With transition-state theory on optB88-vdW//r²SCAN+rVV10 (no better than guessing on published processes), we obtain for the initial uptake of bis(cyclopentadienyl)ruthenium with no inhibitor on bare Ru(0001) against SiOCH (modelled by methylated amorphous SiO2 with 2.8 Si-CH3 and 1.4 OH per nm²) (p_precursor = 10 Pa) (remark: r2SCAN+rVV10 missed its lab check on sticking probabilities; first steps on ideal surfaces, not a film's selectivity; one patch of a glass that a learned potential made; the slab may have a lower form; this approach missed its lab check on selectivity; uptake on Ru(0001) may be too high; uptake on SiOCH may be too low) a decadic logarithm of the uptake rate ratio r(Ru(0001))/r(SiOCH) at 150 °C of 19.1, a decadic logarithm of the uptake rate ratio r(Ru(0001))/r(SiOCH) at 250 °C of 15.3 and a decadic logarithm of the uptake rate ratio r(Ru(0001))/r(SiOCH) at 350 °C of 12.9.